DFT results

Y3O3N (Pm-3m, No. 221) / r2SCAN meta-GGA / crystallographic density D_x 5.22 g/cc / ΔE vs. competing phases 293 meV/atom / cohesion energy 6.70 eV/atom
Rb2WNF5 (Cm) / r2SCAN meta-GGA / crystallographic density D_x 5.01 g/cc / ΔE vs. competing phases 10 meV/atom / cohesion energy 4.67 eV/atom
Mn2IBrCl2 (R3m, No. 160) / r2SCAN+U+rVV10 / crystallographic density D_x 4.04 g/cc / ΔE vs. competing phases 35 meV/atom
Co3Zn (P63/mmc) / r2SCAN meta-GGA / crystallographic density D_x 8.83 g/cc / ΔE vs. competing phases 73 meV/atom / cohesion energy 3.86 eV/atom / density of states at the Fermi energy 0.88 per eV per atom
Ag3Co4O8 (silver cobalt oxide) (R-3m, No. 166) / r2SCAN meta-GGA / crystallographic density D_x 7.24 g/cc / ΔE vs. competing phases 53 meV/atom / cohesion energy 4.32 eV/atom / density of states at the Fermi energy 0.16 per eV per atom
NiBe8 intermetallic (I4/mmm, No. 139) / r2SCAN meta-GGA / crystallographic density D_x 2.98 g/cc / ΔE vs. competing phases 52 meV/atom / cohesion energy 4.01 eV/atom / density of states at the Fermi energy 0.20 per eV per atom
Ga12O17 (gallium oxide) (P6_3/mmc, No. 194) / r2SCAN meta-GGA / crystallographic density D_x 5.31 g/cc / ΔE vs. competing phases 66 meV/atom / cohesion energy 4.81 eV/atom
EuMg2SbO6 (R3) / r2SCAN meta-GGA / crystallographic density D_x 5.86 g/cc / ΔE vs. competing phases 70 meV/atom / cohesion energy 5.06 eV/atom